Computed values

[r2SCAN, static, by perturbation theory] Cd₂GeTe₄ (#82): static Kurtz–Perry effective NLO coefficient d_KP = 167.67 pm/V, largest zero-frequency second-harmonic coefficient d for co-polarized fields = 229.09 pm/V
[r2SCAN] (100)-oriented La₃Sc₂Ga₃O₁₂ garnet surface (remark: may be polar): γ_surf = 1.53 J/m^2
[HSE06] Zn₂SnP₂Te (#119): theoretical E_gap = 1.32 eV
[r2SCAN] (010)-oriented ordered Ge₀.₇₅Si₀.₂₅O₂ surface (#65): γ_surf = 1.18 J/m^2